formula & case & method & remark & initial-state Zn 1s binding energy relative to the average for zinc in the defect-free film [eV] & initial-state Zn 1s core-level binding energy shift relative to the same atom in the defect-free structure [eV] \\
\hline
InGaZnO₄ (amorphous, quench rate = 3 K/ps) & Zn atom (neighbours O at 1.96, 2.02 and 2.03 Å; H at 1.61 Å; nearest metal Zn at 2.65 Å; 1.61 Å from the defect) at an O vacancy holding one H (charge -1; as H on metal; the missing O was bonded to 2 In, 1 Ga and 1 Zn; nearest metals In at 1.3 Å, In at 2.1 Å, Ga at 2.3 Å, Zn at 2.7 Å and Ga at 3.4 Å) & DFT (r2SCAN) & not checked against measurements; a learned potential made the glass; metals trap two of the electrons, and in HSE06 such forms are almost never as stable as charge +1; without the cell's charged background, about 0.2 eV higher per unit of positive charge; with the core hole its sign may differ & 0.63 & 0.53 \\